DFT results

r2SCAN molecular dynamics predicts that the Si recoil in cubic SiGe (F-43m) (bonded to 4 Ge, 144-atom cell at 0 K, kicked along [0.34 0.92 -1], 49° from pointing at a bonded neighbour, on a line that passes 1.0 Å from the Si atom 3.8 Å ahead, one trajectory after a recoil of 10.9 eV) has a number of vacant Ge sites left of 0.00, a number of vacant Si sites left of 1, a number of atoms left out of place (interstitial, shifted or on another element's site) of 1, a number of atoms that took a like atom's site of 0.00 and a final distance of the struck atom from its site of 4.7 Å.